reaction Ru(C6H6)(chd)* + O* → Ru(cyclo[CH2CHCHCHCHCH])(C6H6)* + OH* on Ru(0001) precovered with 7.5 O per nm², 1.59 nm² cell, chd: 1,3-cyclohexadiene by rev-vdW-DF2 (remark: this method missed its lab check on clean surfaces' barriers; the clean surface's cell may differ in width) → change in transition-state energy from the clean surface, with both energies relative to the gas 0.46 eV
MoCl5* → MoCl4* + Cl* on Mo(110) precovered with 5.3 NH/nm², surface cell area 1.12 nm² by rev-vdW-DF2 (remark: this method missed its lab check on clean surfaces' barriers; the layer rearranges into a higher form than its reference, and a lower one may exist; the clean surface's value is doubtful; further bonds break past the saddle) → change in transition-state energy from the clean surface, with both energies relative to the gas 0.44 eV
reaction AlH3(N(CH3)3)* → AlH3* + N(CH3)3* on Ir(111) precovered with 11.6 F per nm², surface cell area 1.03 nm² by optB88-vdW//rev-vdW-DF2 (remark: the same calculation in rev-vdW-DF2 missed its lab check on clean surfaces' barriers; only an estimate, as no saddle converged; the clean surface's value is doubtful) → change in transition-state energy from the clean surface, with both energies relative to the gas -1.15 eV
reaction Rh(acac)(CO)2* → Rh(CH3C(O)CHC(CH2)O)(CO)2* + H* on Rh(111) precovered with 10.2 O per nm², 1.57 nm² cell, acac: acetylacetonate by RPBE//rev-vdW-DF2 (remark: it binds differently on the clean surface) → change in transition-state energy from the clean surface, with both energies relative to the gas 2.51 eV